DFT results

According to transition-state theory on ωB97M-V//r2SCAN+rVV10, the reaction O-[C3H9Si]* + Ru(EtCp)2 → O-Ru(EtCp)* + [C3H9Si]EtCp (Ru(EtCp)2 = bis(ethylcyclopentadienyl)ruthenium) at a full inhibitor layer of (dimethylamino)trimethylsilane (bound by SiMe3(NMe2) + H* → SiC3H9* + C2H7N; 3.1 per nm²), less one molecule per cell, on hydroxylated monoclinic HfO₂(1̄11) surface with 2.3 terminal and 2.3 bridging OH groups per nm² (1.31 nm² cell, gas at 10 Pa) (remark: not checked against measurements; from a constrained structure, not a true saddle; the reference layer relaxed to a lower form; with estimated vibrations) has a log k (base 10, k in s⁻¹) for the surface reaction from the adsorbed state at 250 °C of -33.8.